Calculations on a free-standing 2D crystal of 3R-moly disulfide (R3m) (number of layers: 4) with PBE+D3(BJ) (remark: doubtful) yield an electron affinity of 4.41 eV. Measurements on MoS2 (P63/mmc) find an electron affinity of 4 eV. With r2SCAN+rVV10, we obtain for a sheet of Sb2S3 (R-3m) (3 layers) a calculated smallest direct gap of 0.496 eV. Experimentally, bulk Sb2S3 (Pnma) has a smallest direct gap of 1.72 eV (single crystal, direct, optical absorption). With DFT-PBEsol, we obtain for a (001) film of VNi2 (about 8 Å thick, with Pt for the outermost Ni) a mean distance to the nearest neighbour of 2.445 Å, a height between the outermost atoms of 6.451 Å and a distance from a replaced site to the nearest atom of the rest of the film of 2.567 Å. Calculations on CsKF2 (P4/mmm) with DFT-r2SCAN yield a density of 3.676 g/cm³, a mean distance to the nearest neighbour of 2.867 Å, a mean distance from Cs to its 6 nearest neighbours of 2.873 Å and a mean distance from K to its 6 nearest neighbours of 2.873 Å. Calculations on Ba2ZnO3 (C2/c) with DFT-PBEsol yield a formation energy of -2.33 eV/atom. With DFT-HSE06, we obtain for the (112̄0) surface plane of MgScAlO₄ (R3m) (d_slab = 6.5 Å) a calculated smallest direct gap of 5.139 eV. Calculations on a tantalum dopant on a titanium site (Ta_{Ti}) in ZrTiCoSi₂ (I4̄m2) (20% Ta doping) with DFT-PBEsol yield a lattice constant a of 3.760 Å, a lattice constant c of 10.66 Å, a mean distance from the doped site to its 8 nearest neighbours of 2.561 Å and a change in volume per atom of 0.821 %. Calculations on a lead dopant on a gallium site (Pb_{Ga}) in InGaAlBSb₄ (Cm) (sublattice concentration 1/4) with SevenNet-0 (machine-learned potential) yield a substitution energy of 0.47 eV. Calculations on Cd substituting for Hg in potarite (PdHg) (P4/mmm) (1 in 16) with PET-OMAD-S (machine-learned potential) yield a substitution energy of -0.36 eV. With DFT-PBE, we obtain for the (100) surface plane of epsilon-Ag₃Sn (Pmmn) (d_slab = 7.3 Å) a mean distance to the nearest neighbour of 2.980 Å, a distance between the film's outermost nuclei of 5.127 Å and a shortest distance between two atoms of 2.914 Å. With DFT (LDA), we obtain for the (001) surface of β-RuP4 (P-1) (18.5 Å film) an ionization energy of 5.28 eV. Calculations on the (0001) surface plane of corundum-type diindium trisulfide (d_slab = 8.8 Å) with HSE06@PBE yield an ionization energy of 7.47 eV. With PBE+D3(BJ), we obtain for a neutral S vacancy (site 2 of 4) in NbSSe (P3m1) (36-atom cell) (remark: doubtful) a density of states within about 0.4 eV of the Fermi level of 0.679 states/eV per atom. Calculations on a (110) film of MnNi2Si (about 8 Å thick) with DFT (LDA) yield a net magnetic moment of 1.00 μB/atom. With DFT-r2SCAN, we obtain for a neutral missing indium atom (v_{In}) in InGaCuO₄ (R3m) (supercell of 28 atoms) a density of states within about 0.4 eV of the Fermi level of 0.307 states/eV per atom, a spin polarisation near the Fermi level of 24.78 %, a net spin moment of the cell of 2.419 μB and a largest spin moment on one atom of 0.725 μB. With DFT-PBEsol, we obtain for Cs₄ZnHgCl₈ (Pm) a volume of 33.9 Å³/atom.